Computed values

crystal, space group, case, theory, substitution energy E_sub [eV]
A15 trimolybdenum silicide, Pm-3n, "Ga_Mo center, substitution level 1/24", DFT-HSE06, 1.74